| Crystal | Functional | Remark | E$_{segr}$ vs the solute in its ground-state site in bulk Cu (<0 = bound) [eV] |
|---|---|---|---|
| migration of Cl atoms along the symmetric Σ7 [$\bar{1}$11] tilt grain boundary on the (321) plane in fcc Cu | RPBE | the same calculation in r2SCAN missed its lab check | -0.91 |